| Compound | System | Functional | Remark | Result |
|---|---|---|---|---|
| beta-Si3N4 | yttrium on the silicon site (Y_Si), charge state -1 | DFT-PBEsol | its small supercell probably lowers the symmetry | Y–N interatomic distance (2 closest N neighbours) 2.10 angstrom; force constant k of the Y–N stretch (2 nearest N atoms) 14.7 eV/Å²; Y–N distance (3rd nearest N atom) 2.10 angstrom; Y–N bond-stretching force constant k (3rd closest N atom) 13.8 eV/Å²; d(Y–N) for the 4th nearest N atom 2.12 angstrom; Y–N stretching force constant for the 4th nearest N atom 12.9 eV/Å² |
| w-AlN | yttrium on the aluminum site (Y_Al), charge state q = 0 | hybrid DFT (HSE06) | - | Y–N interatomic distance (3 closest N neighbours) 2.13 angstrom; force constant k of the Y–N stretch (3 nearest N atoms) 12.5 eV/Å²; d(Y–N) for the 4th nearest N atom 2.19 angstrom; Y–N stretching force constant for the 4th nearest N atom 9.3 eV/Å² |